Simulation summary

| crystal | space group | method | root-mean-square Fermi velocity [10⁵ m/s] | plasma frequency along a [eV] | plasma frequency along b [eV] | plasma frequency along c [eV] |
|---|---|---|---|---|---|---|
| Al7Ru5Mo | P4/nmm | r²SCAN | 5.14 | 4.74 | 4.74 | 0.83 |
| Ir2Ru3V | P-62m | r²SCAN | 4.79 | 4.76 | 4.76 | 4.98 |
| TiCoCu2 | Pmmn | r²SCAN | 2.95 | 2.60 | 2.69 | 2.63 |
| Al2Os2FeTi | Cmmm | r²SCAN | 3.29 | 1.86 | 3.60 | 3.85 |
| Ir2W | Cmcm | r²SCAN | 4.44 | 2.69 | 3.59 | 6.09 |
| Ni5Zr | P6/mmm | r²SCAN | 3.13 | 3.86 | 3.86 | 4.61 |
| Ni5Ge | Cmme | r²SCAN | 1.67 | 2.60 | 2.97 | 1.98 |
| C15 Co2Hf | Fd-3m | r²SCAN | 3.61 | 3.25 | 3.25 | 3.25 |